Simulation summary

Formula	Space group	Functional	Density [g/cm³]	Mean distance to the nearest neighbour [Å]	Lattice constant a [Å]	Lattice constant c [Å]	Mean distance from the Ti site to its 6 nearest neighbours [Å]
Ti$_{2}$ZrSSe$_{5}$	P3m1	PBE+D3(BJ)	5.326	2.561	3.554	17.50	2.556